DFT results

compound & system & functional & remark & result \\
\hline
In-Ga-Zn oxide (amorphous, 1:3:6 metal atomic ratio) & O atom (bonded to 2 Ga and 1 Zn; 3.76 Å from the defect) at interstitial H (charge -1; as a hydroxyl; nearest metals Ga at 2.5 Å, Zn at 2.7 Å, Ga at 2.8 Å, Zn at 2.9 Å and In at 2.9 Å) & HSE06 on r²SCAN geometries & such values missed their lab check; a learned potential made the glass; metals trap two of the electrons, and in HSE06 such forms are almost never as stable as charge +1; includes a lasting rearrangement of the glass; the sign means little, as η is near 1 & electric quadrupole coupling constant C_Q of the O-17 nucleus 5.31 MHz \\
Zn/Cu(110) (single adatom) & - & r²SCAN+rVV10 & this method missed its lab check on barriers & ΔE$_{hop}$, easy direction 0.255 eV; activation energy for adatom hopping in the second easiest direction 0.784 eV; E$_a$ (exchange mechanism, adatom with surface atom) 0.307 eV \\